TaSi₂ (tantalum silicide) in P3₁12, Fe-on-Ta substitution (Fe_Ta), on 1 of 9 sublattice sites by r²SCAN -> density of states within about 0.4 eV of the Fermi level 0.289 states/eV per atom
Y3Fe2Ge7 in P2/m by r²SCAN+rVV10 -> density of states within about 0.4 eV of the Fermi level 0.536 states/eV per atom
TiNiGe in P4/nmm, neutral Ni vacancy, 24-atom cell by LDA -> density of states within about 0.4 eV of the Fermi level 0.569 states/eV per atom
Y₂Pt₄Ge₃Si in P4̄m2, neutral H at an interstitial site (Hᵢ), 30-atom supercell by r²SCAN -> density of states within about 0.4 eV of the Fermi level 0.357 states/eV per atom
Sc₃C₂Sb in P6₃/mmc, neutral Sc vacancy (V_Sc) (3-fold site), 36-atom supercell by GGA-PBEsol -> density of states within about 0.4 eV of the Fermi level 0.554 states/eV per atom
Sr₂Mg₅Si₃ (strontium magnesium silicide) in Cmm2, Ba-on-Sr substitution (Ba_Sr) (12-fold site), on 1 of 6 sublattice sites by r²SCAN -> density of states within about 0.4 eV of the Fermi level 0.251 states/eV per atom
LaIrSiP in P4/nmm by LDA -> density of states within about 0.4 eV of the Fermi level 0.354 states/eV per atom
SrAu3Ga4 in P4/mmm by r²SCAN -> density of states within about 0.4 eV of the Fermi level 0.345 states/eV per atom
Pt₂NiCuAl₂ intermetallic in R3m, neutral H at an interstitial site (Hᵢ), 24-atom supercell by r²SCAN+SOC -> density of states within about 0.4 eV of the Fermi level 0.490 states/eV per atom
Hf₃Si₂ (hafnium silicide) in P4/mbm, Ni-on-Si substitution (Ni_Si), on 1 of 12 sublattice sites by HISS -> density of states within about 0.4 eV of the Fermi level 0.506 states/eV per atom
Hf₃Ti₂Ge₃ (hafnium titanium germanide) in P6₃/mcm, Sn-on-Ge substitution (Sn_Ge), on 1 of 12 sublattice sites by GGA-PBEsol -> density of states within about 0.4 eV of the Fermi level 0.571 states/eV per atom
MnP-type PdSi in Pnma by HSE -> density of states within about 0.4 eV of the Fermi level 0.225 states/eV per atom
Nb₂AgAuIn₂ intermetallic in Amm2 by GGA-PBEsol -> density of states within about 0.4 eV of the Fermi level 0.906 states/eV per atom, energy of mixing from NbAuIn and NbAgIn in the P63/mmc structure -0.030 meV/atom
Zr₂Nb₂C₃ (zirconium niobium carbide) in R3̄m, neutral Nb-on-Zr antisite (Nb_Zr), 28-atom supercell by r²SCAN -> density of states within about 0.4 eV of the Fermi level 0.494 states/eV per atom
Sc₂SbTe in R3̄m by mBEEF -> density of states within about 0.4 eV of the Fermi level 0.532 states/eV per atom
MgPd₉Cu₂ intermetallic in P4/mmm, neutral Cu vacancy (V_Cu), 48-atom supercell by GGA-PBEsol -> density of states within about 0.4 eV of the Fermi level 0.913 states/eV per atom
Hf₂Se₃Te in P3m1, neutral Hf vacancy (V_Hf) (site 3 of 4), 36-atom supercell by LDA -> density of states within about 0.4 eV of the Fermi level 0.164 states/eV per atom
Sr₄YSe₅ (strontium yttrium selenide) in I4/m, neutral Sr vacancy (V_Sr), 30-atom supercell by r²SCAN -> density of states within about 0.4 eV of the Fermi level 0.180 states/eV per atom
SrMn₂Ge₂ (strontium manganese germanide) in I4/mmm, In-on-Ge substitution (In_Ge), on 1 of 10 sublattice sites by AM05 -> density of states within about 0.4 eV of the Fermi level 0.808 states/eV per atom, spin polarisation near the Fermi level -21.19 %, net spin moment of the cell 32.92 μB, largest spin moment on one atom 3.359 μB
WTi₂SiC₄ in P3m1 by r²SCAN+rVV10 -> density of states within about 0.4 eV of the Fermi level 0.326 states/eV per atom
Cu2Sb-type MnAlGe in P4/nmm, Pb-on-Ge substitution (Pb_Ge), on 1 of 8 sublattice sites by HSE -> density of states within about 0.4 eV of the Fermi level 0.296 states/eV per atom, spin polarisation near the Fermi level -14.80 %, net spin moment of the cell 29.14 μB, largest spin moment on one atom 3.954 μB
Hf₂ZrNi₂Si₃ (hafnium zirconium nickel silicide) in C2/m, Pd-on-Ni substitution (Pd_Ni) (site 1 of 2), on 1 of 12 sublattice sites by vdW-DF2 -> density of states within about 0.4 eV of the Fermi level 0.519 states/eV per atom
Zr4C3Si in P63/mmc, neutral Si vacancy, 64-atom cell by GGA-PBEsol (remark: doubtful) -> density of states within about 0.4 eV of the Fermi level 0.256 states/eV per atom
HfTa₃C₃ (hafnium tantalum carbide) in R3m, Ti-on-Ta substitution (Ti_Ta) (site 3 of 3), on 1 of 12 sublattice sites by r²SCAN -> density of states within about 0.4 eV of the Fermi level 0.391 states/eV per atom
Li2AlPt3Pd6 in C2/m by r²SCAN-L -> density of states within about 0.4 eV of the Fermi level 0.784 states/eV per atom
ZrTiSi (zirconium titanium silicide) in P4/nmm by vdW-DF-cx -> density of states within about 0.4 eV of the Fermi level 0.839 states/eV per atom
La₂CuO₄ (lanthanum copper oxide) in Cmce, P-on-O substitution (P_O) (6-fold site), on 1 of 16 sublattice sites by r²SCAN-L -> density of states within about 0.4 eV of the Fermi level 0.138 states/eV per atom
Sr₂TaNbO₆ (strontium tantalum niobium oxide) in P4/mmm, neutral O vacancy (V_O) (next to 1 Nb and 1 Ta), 30-atom supercell by LDA -> density of states within about 0.4 eV of the Fermi level 0.246 states/eV per atom
Nb₃Si₂ (niobium silicide) in P4/mbm, Ir-on-Nb substitution (Ir_Nb) (6-fold site), 8.33% Ir-doped by optB88-vdW (remark: doubtful: the average over energy may be far from the value at the Fermi level itself, and can even change the other way) -> density of states within about 0.4 eV of the Fermi level 0.601 states/eV per atom
TiRhAs (titanium rhodium arsenide) in Pnma, Mn-on-Ti substitution (Mn_Ti), on 1 of 8 sublattice sites by HSE -> density of states within about 0.4 eV of the Fermi level 0.300 states/eV per atom, spin polarisation near the Fermi level 14.72 %, net spin moment of the cell 3.206 μB, largest spin moment on one atom 4.284 μB
Sc8P4SeS3 in Fmm2 by HSE -> density of states within about 0.4 eV of the Fermi level 0.289 states/eV per atom, energy of mixing from Sc2PSe and Sc2PS in the Pmmn structure 3.366 meV/atom
SrPdSb (strontium palladium antimonide) in P6₃/mmc by HSE -> density of states within about 0.4 eV of the Fermi level 0.676 states/eV per atom